LDA run on GaSCl in Amm2, no. 38, (001)-plane biaxial strain: +0.75% finished: hole effective mass (harmonic mean over directions) = 2.387 m0
MACE-MPA-0 (machine-learned potential) run on Cu2Li2O3 in I41/amd, no. 141 finished: elastic stiffness coefficient c11 = 141.3 GPa, elastic stiffness coefficient c12 = 41.58 GPa, elastic stiffness coefficient c13 = 72.52 GPa, elastic stiffness coefficient c33 = 171.2 GPa, elastic stiffness coefficient c44 = 4.66 GPa
LDA+U+SOC run on VKSe2O8 in C2/m, no. 12 finished: total magnetic moment per atom = 0.17 μB/atom
r²SCAN+rVV10 run on SiSTe in P2/m, no. 10 finished: B0 = 36 GPa
HSEsol run on HfSc2ZnO6 in P-6m2, no. 187 finished: calculated minimum direct band gap = 1.056 eV
HSE06+D3(BJ) run on Au2GeSe3 in Cmc21, no. 36, (100)-plane biaxial strain: -1.5% finished: calculated bandgap energy = 1.53 eV
TASK run on N2S3O2 in C2/c finished: calculated bandgap energy = 1.78 eV
HSE06 run on SnMnTlKI6 in R3, no. 146, constrained to the TlAgMnSnI6 lattice finished: total magnetic moment per atom = 0.50 μB/atom